First-principles data

According to HSE06+SOC, Ge2Sb2S5 (space group P-3m1) has a 300 K intrinsic carrier concentration of 1.4e+19 cm^-3, a 600 K intrinsic carrier concentration of 6.4e+19 cm^-3 and a 900 K intrinsic carrier concentration of 1.3e+20 cm^-3.
According to r2SCAN+SOC, In2Se3 (space group Imm2) (remark: The undoped crystal's own electrons and holes change the coefficient by 10 μV/K or more up to 10¹⁸ per cm³ at 600 K and up to 10¹⁹ at 900 K, and the second set's often at heavier doping and lower temperature too. Those values, of which some even have their sign reversed, hang on the gap, and on giving electrons and holes the same relaxation time. r2SCAN usually makes a gap too narrow. HSE06 gives these bands a gap of 1.14 eV) has a 600 K intrinsic carrier concentration of 4e+16 cm^-3 and a 900 K intrinsic carrier concentration of 6.7e+17 cm^-3.
At the HSE06+SOC level, GeSb2Te4 (space group Pbam) shows a 300 K intrinsic carrier concentration of 1.6e+16 cm^-3, a 600 K intrinsic carrier concentration of 1.9e+18 cm^-3 and a 900 K intrinsic carrier concentration of 1.3e+19 cm^-3.
According to HSE06+SOC, SrMg2Sb2 (strontium magnesium antimonide) (space group P-3m1, trigonal) has a 600 K intrinsic carrier concentration of 2.5e+14 cm^-3 and a 900 K intrinsic carrier concentration of 3e+16 cm^-3.
At the HSE06+SOC level, HgInPSe (space group R3m, rhombohedral) shows a 300 K intrinsic carrier concentration of 3.5e+13 cm^-3, a 600 K intrinsic carrier concentration of 2.8e+16 cm^-3 and a 900 K intrinsic carrier concentration of 3.8e+17 cm^-3.
At the HSE06+SOC level, CaAl2C2 (space group P-3m1) shows a 900 K intrinsic carrier concentration of 9.6e+15 cm^-3.
At the HSE06+SOC level, KLi2As (potassium lithium arsenide) (space group Pmmn, orthorhombic) shows a 900 K intrinsic carrier concentration of 9.7e+15 cm^-3.
According to HSE06+SOC, ordered Cd0.2Zn0.8Te0.8Se0.2 (space group Imm2, orthorhombic) has a 900 K intrinsic carrier concentration of 2.3e+14 cm^-3.
According to r2SCAN+SOC, Al6Ge5 (aluminum germanide) (space group R-3c, rhombohedral) (remark: The undoped crystal's own electrons and holes change the coefficient by 10 μV/K or more up to 10¹⁸ per cm³ at 600 K and up to 10¹⁹ at 900 K, and the second set's often at heavier doping and lower temperature too. Those values, of which some even have their sign reversed, hang on the gap, and on giving electrons and holes the same relaxation time. r2SCAN usually makes a gap too narrow. HSE06 gives these bands a gap of 0.78 eV) has a 300 K intrinsic carrier concentration of 1.2e+14 cm^-3, a 600 K intrinsic carrier concentration of 1.9e+17 cm^-3 and a 900 K intrinsic carrier concentration of 3.2e+18 cm^-3.
At the HSE06+SOC level, Sr3Ca3As4P2 (space group P-62m) shows a 300 K intrinsic carrier concentration of 3.4e+13 cm^-3, a 600 K intrinsic carrier concentration of 5.9e+16 cm^-3 and a 900 K intrinsic carrier concentration of 1e+18 cm^-3.
According to r2SCAN+SOC, CoAuSe2 (space group R-3m) (remark: The undoped crystal's own electrons and holes change the coefficient by 10 μV/K or more up to 10²⁰ per cm³ at 300 K, up to 10²⁰ at 600 K and up to 10²¹ at 900 K, and the second set's often at heavier doping and lower temperature too. Those values, of which some even have their sign reversed, hang on the overlap, and on giving electrons and holes the same relaxation time. r2SCAN can close a real gap. HSE06 gives these bands a gap of 0.36 eV) has a 300 K intrinsic carrier concentration of 1.1e+20 cm^-3, a 600 K intrinsic carrier concentration of 1.7e+20 cm^-3 and a 900 K intrinsic carrier concentration of 2.5e+20 cm^-3.
According to r2SCAN+SOC, pyrochlore Nd2Pt2O7 (remark: The undoped crystal's own electrons and holes change the coefficient by 10 μV/K or more up to 10¹⁸ per cm³ at 900 K, and the second set's often at heavier doping and lower temperature too. Those values hang on the gap, and on giving electrons and holes the same relaxation time. r2SCAN usually makes a gap too narrow. In the DFT code and without spin-orbit coupling, HSE06 gives these bands a gap of 2.67 eV; The holes are so heavy that they may hop rather than move in bands, which the calculation assumes) has a 900 K intrinsic carrier concentration of 2.4e+17 cm^-3.